First-principles data

W2Nb2Se7Te [P1], S incorporated on the Se sublattice (S_Se) (site 3 of 7), 1 in 14 / rVV10 / substitution energy -0.54 eV
SrBeAsH [P3m1], (11-20) surface, 4.0 Å film / HSE / ionisation energy 4.52 eV
W3Ni2N [P4132], P substituting for N, 1 in 4 / r²SCAN / lattice parameter a 6.726 angstrom / ⟨d⟩ from the doped site to its 6 NNs 2.259 angstrom / ΔV/V (per-atom volumes) 4.617 %
Sn2Pb3MgS6 [P3m1], Ag incorporated on the Pb sublattice (Ag_Pb) (site 1 of 3), 1 in 9 / GGA-PBEsol / calculated width of the largest electronic gap close to E_F 0.249 eV / calculated E_gap (HOMO-LUMO) 0.000 eV